First-principles data

Formula; Space group; Theory; Sc 3d partial density of states at the Fermi level per eV per Sc atom; Mn 3d partial density of states at the Fermi level per eV per Mn atom; Ge 4s partial density of states at the Fermi level per eV per Ge atom; Ge 4p partial density of states at the Fermi level per eV per Ge atom
Mn₄Sc₃Ge₄; Immm; r2SCAN; 0.91; 0.86; 0.015; 0.21